| Formula | System | Functional | Remark | Initial-state O 1s binding-energy shift (relative to its element's mean in the defect-free film) [eV] | Initial-state O 1s binding-energy shift (relative to the same atom without the defect) [eV] |
|---|---|---|---|---|---|
| a-InGaZnO4 (cooling rate 270 K/ps) | O atom (bonded to 3 In and 1 Zn; 3.53 Å from the defect) at interstitial H (charge +1; as a hydroxyl; nearest metals In at 2.5 Å, Zn at 2.5 Å, Zn at 2.7 Å, Zn at 2.7 Å and In at 2.7 Å) | r2SCAN meta-GGA | not checked against measurements; a learned potential made the glass; without the cell's charged background, about 0.2 eV higher per unit of positive charge; with the core hole its sign may differ | 0.62 | 0.19 |